DFT results

Calculations on atomic boron adsorbed on the (111) surface of Cu in Fm-3m, No. 225 (unreconstructed, with the B step (close-packed, with a triangular microfacet), on the vicinal (332) surface with terraces 11.7 Å wide, one B per 7.6 Å of step) with r2SCAN+rVV10 on rescaled PBEsol geometries (remark: this method missed its lab check) yield a binding energy to the step (from its best terrace site to its best step site, positive if it gathers at steps) of 0.87 eV, a change in the step energy per length (on moving the B from the terrace to the step) of -115 meV/Å, a log10 of the ratio of its best step site's occupancy to its best terrace site's (dilute Boltzmann estimate at 25 °C) of 14.7, a log10 of the ratio of its best step site's occupancy to its best terrace site's (dilute Boltzmann estimate at 200 °C) of 9.3 and a log10 of the ratio of its best step site's occupancy to its best terrace site's (dilute Boltzmann estimate at 400 °C) of 6.5. With r2SCAN+rVV10 on rescaled PBEsol geometries, we obtain for the solute In on the (111) surface of Co in Fm-3m (unreconstructed, with the B step (close-packed, with a triangular microfacet), on the vicinal (332) surface with terraces 11.3 Å wide, one In per 7.3 Å of step) (remark: this method missed its lab check) a binding energy to the step (from its best terrace site to its best step site, positive if it gathers at steps) of 0.38 eV, a change in the step energy per length (on moving the In from the terrace to the step) of -51 meV/Å, a log10 of the ratio of its best step site's occupancy to its best terrace site's (dilute Boltzmann estimate at 25 °C) of 6.5, a log10 of the ratio of its best step site's occupancy to its best terrace site's (dilute Boltzmann estimate at 200 °C) of 4.1 and a log10 of the ratio of its best step site's occupancy to its best terrace site's (dilute Boltzmann estimate at 400 °C) of 2.9. Calculations on the solute element Cu at the (111)-oriented free surface of Al in Fm-3m, No. 225 ((332) vicinal, no reconstruction, step B (close-packed, triangular microfacet), 13.1 Å terraces, 1 Cu/8.5 Å of step) with r2SCAN+rVV10 on rescaled PBEsol geometries (remark: this method missed its lab check) yield a binding energy to the step (from its best terrace site to its best step site, positive if it gathers at steps) of 0.15 eV, a change in the step energy per length (on moving the Cu from the terrace to the step) of -17 meV/Å, a log10 of the ratio of its best step site's occupancy to its best terrace site's (dilute Boltzmann estimate at 25 °C) of 2.5, a log10 of the ratio of its best step site's occupancy to its best terrace site's (dilute Boltzmann estimate at 200 °C) of 1.6 and a log10 of the ratio of its best step site's occupancy to its best terrace site's (dilute Boltzmann estimate at 400 °C) of 1.1. With r2SCAN+rVV10 on rescaled PBEsol geometries, we obtain for atomic hydrogen adsorbed on the (111) surface of Rh in Fm-3m, No. 225 ((332) vicinal, no reconstruction, step B (close-packed, triangular microfacet), 12.3 Å terraces, 1 H/8.0 Å of step) (remark: this method missed its lab check; run without spin, though the metal is nearly magnetic; the binding is too near zero to tell its sign) a binding energy to the step (from its best terrace site to its best step site, positive if it gathers at steps) of 0.03 eV, a change in the step energy per length (on moving the H from the terrace to the step) of -4 meV/Å, a log10 of the ratio of its best step site's occupancy to its best terrace site's (dilute Boltzmann estimate at 25 °C) of 0.5, a log10 of the ratio of its best step site's occupancy to its best terrace site's (dilute Boltzmann estimate at 200 °C) of 0.3 and a log10 of the ratio of its best step site's occupancy to its best terrace site's (dilute Boltzmann estimate at 400 °C) of 0.2. With RPBE on rescaled PBEsol geometries, we obtain for the solute Al on the (110) surface of W in Im-3m (unreconstructed, with the step along [1-11], on the vicinal (5 4 -1) surface with terraces 11.6 Å wide, one Al per 8.2 Å of step) (remark: the same calculation in r2SCAN+rVV10 missed its lab check) a binding energy to the step (from its best terrace site to its best step site, positive if it gathers at steps) of 0.17 eV, a change in the step energy per length (on moving the Al from the terrace to the step) of -20 meV/Å, a log10 of the ratio of its best step site's occupancy to its best terrace site's (dilute Boltzmann estimate at 25 °C) of 2.8, a log10 of the ratio of its best step site's occupancy to its best terrace site's (dilute Boltzmann estimate at 200 °C) of 1.8 and a log10 of the ratio of its best step site's occupancy to its best terrace site's (dilute Boltzmann estimate at 400 °C) of 1.2. Calculations on atomic bromine adsorbed on the (110) surface of Mo in Im-3m, No. 229 (unreconstructed vicinal (5 4 -1) surface, steps along [1-11], terrace width 11.5 Å, one Br atom per 8.1 Å of step length) with r2SCAN+rVV10 on rescaled PBEsol geometries (remark: this method missed its lab check) yield a binding energy to the step (from its best terrace site to its best step site, positive if it gathers at steps) of 0.29 eV, a change in the step energy per length (on moving the Br from the terrace to the step) of -35 meV/Å, a log10 of the ratio of its best step site's occupancy to its best terrace site's (dilute Boltzmann estimate at 25 °C) of 4.8, a log10 of the ratio of its best step site's occupancy to its best terrace site's (dilute Boltzmann estimate at 200 °C) of 3.0 and a log10 of the ratio of its best step site's occupancy to its best terrace site's (dilute Boltzmann estimate at 400 °C) of 2.1.